Within GGA-PBEsol, H on C's site in 4H-SiC (P63mc) (4H polytype, quasi-cubic (k) C site, charge +1, H relaxed off the site) (remark: from a small supercell, whose images affect the defect strongly) is found to have a distance from H to Si (the nearest Si among the neighbors of H and of its starting site) of 1.58 Å, a distance from H to Si (the 2nd nearest Si among the neighbors of H and of its starting site) of 1.72 Å, a distance from H to C (the 2 nearest C among the neighbors of H and of its starting site) of 2.49 Å and a distance from H to Si (the 3rd to 4th nearest Si among the neighbors of H and of its starting site) of 2.64 Å.